Compound	Symmetry	Theory	Result
C10H10BrF6N2P	P2_1/c	r2SCAN+rVV10 shifted to the HSE06 gap	long-wavelength refractive index 1.68; ε∞ 2.83; index of refraction at 589 nm 1.72; optical anisotropy Δn in the long-wavelength limit 0.332; birefringence value (Δn) at λ = 589 nm 0.367; Abbe number 27
C5H4IN2O2Rh	P2_1/c	r2SCAN+rVV10	Bader partial charge averaged over Rh sites 0.58 e; Bader partial charge averaged over C sites 0.61 e; Bader partial charge averaged over O sites -1.20 e; Bader partial charge averaged over N sites -0.82 e; Bader partial charge averaged over H sites 0.21 e; Bader partial charge averaged over I sites -0.45 e
C2H2N6	P2_1/c	r2SCAN+rVV10	occupation n_2p per C atom 2.5; DOS-weighted average of E − E_VBM over occupied C 2p states -5.54 eV; occupation n_1s per H atom 0.5; DOS-weighted average of E − E_VBM over occupied H 1s states -8.63 eV; occupation n_2p per N atom 3.4; DOS-weighted average of E − E_VBM over occupied N 2p states -4.64 eV
Mn5SnO12	C2/m	HSE06	largest sphere-integrated Mn moment magnitude 2.76 Bohr magnetons
BaLa2Mg2In2	R-3m	r2SCAN	lightness in the CIE L*a*b* color space 81; CIELAB a* -1; CIE b* 1; chroma in the CIE L*a*b* colour space 2
YBe13	Fm-3c	r2SCAN	avg. Bader vol. (Y) 14.6 Å³; avg. Bader vol. (Be) 9.1 Å³
Ta2NiPd9	P4/mmm	r2SCAN	electric field gradient Vzz at Ta -2.10 ×10²¹ V/m²; EFG asymmetry parameter η at the Ta site 0.03; unsigned quadrupole coupling constant (QCC) of Ta 161 MHz; highest NQR transition frequency for Ta 34.5 MHz; electric field gradient Vzz at Ni -8.58 ×10²¹ V/m²; EFG asymmetry parameter η at the Ni site 0.02
KNpF5	C2/c	r2SCAN	computed Eg (direct) 1.93 eV; computed Eg (with SOC) 1.83 eV
Mg3Ga2Sn2	C2/m	r2SCAN	lightness in the CIE L*a*b* color space 81; CIELAB a* -1; CIE b* -5; chroma in the CIE L*a*b* colour space 5
K4HgAs2	R-3m	r2SCAN+rVV10	stiffness coefficient c11 30.7 GPa; stiffness coefficient c12 10.5 GPa; stiffness coefficient c13 8.3 GPa; stiffness coefficient c33 43.6 GPa; stiffness coefficient c44 4.9 GPa; stiffness coefficient c14 -1.0 GPa
K2PbNpO6	Fm-3m	r2SCAN shifted to the HSE06 gap	long-wavelength refractive index 2.18; ε∞ 4.74; index of refraction at 589 nm 2.29; E_onset (direct absorption, α = 1/μm) 3.19 eV; computed absorption edge offset above Eg 0.57 eV; E_onset (direct absorption, α = 10/μm) 3.55 eV
Ti5VGa2	P-4m2	r2SCAN	NN Ti–Ti separation 2.50 Å; Ti–V nearest-neighbor distance 2.51 Å; Ti–Ga nearest-neighbor distance 2.78 Å
WSiO5	C2/c	r2SCAN	stiffness coefficient c46 6.8 GPa
Sc2Ir3Si5	Ibam	r2SCAN	reflectivity (450 nm) 44 %; reflectivity (550 nm) 42 %; reflectivity (633 nm) 44 %; reflectivity (650 nm) 44 %
Pr2HfS5	Pnma	r2SCAN	energy separation ΔE to the next valence band 0.25 eV
Th2Au3Ga	Pmm2	r2SCAN	density of states at the Fermi level 0.58 per eV per atom